Simulation summary

Task: estimate the optPBE-vdW result for SnZnSe₂ [Pmmn].
Answer: reflectance at 589 nm 47.42 %, refractive index at 589 nm 3.976, refractive index at 193 nm 1.552 and extinction coefficient at 193 nm 1.732

Q: What does HLE17 give for SnSe₂ [P6₃/mmc]?
A: The reflectance at 589 nm is 26.11 %, the refractive index at 589 nm is 1.948, the refractive index at 193 nm is 1.096 and the extinction coefficient at 193 nm is 2.577.
Experiment gives SnSe2 (P-3m1) a refractive index of 2.88 (at 589 nm, least principal value).

Task: estimate the PBEsol+D3(BJ) result for NaAuF₂ [P6₃/mmc].
Answer: reflectance at 589 nm 25.46 %, refractive index at 589 nm 2.849, extinction coefficient at 589 nm 0.689, refractive index at 193 nm 1.383 and extinction coefficient at 193 nm 0.797

Task: estimate the SCAN result for SrMg₂Bi₂ [I4/mmm].
Answer: reflectance at 589 nm 50.18 %, refractive index at 589 nm 4.898, extinction coefficient at 589 nm 2.131, refractive index at 193 nm 0.621 and extinction coefficient at 193 nm 1.997

Task: estimate the DFT-r2SCAN result for RuAl [P4/mmm].
Answer: reflectance at 589 nm 39.06 %, extinction coefficient at 589 nm 1.590 and extinction coefficient at 193 nm 0.821

Task: estimate the DFT-r2SCAN result for B₅N₃Sb₂ [Imm2].
Answer: reflectance at 589 nm 62.03 %, extinction coefficient at 589 nm 2.930, refractive index at 193 nm 1.802 and extinction coefficient at 193 nm 1.817

Q: What does SCAN give for Ba₂AuTlO₄ [P4/mmm] (on the lattice of Ba2AuInO4)?
A: The reflectance at 589 nm is 16.32 %, the refractive index at 589 nm is 2.355, the extinction coefficient at 589 nm is 0.043, the refractive index at 193 nm is 1.762 and the extinction coefficient at 193 nm is 1.041.

Q: What does OFR2 give for CsCl-type RhAl?
A: The reflectance at 589 nm is 45.55 %, the refractive index at 589 nm is 2.876, the extinction coefficient at 589 nm is 2.470, the refractive index at 193 nm is 2.202 and the extinction coefficient at 193 nm is 1.786.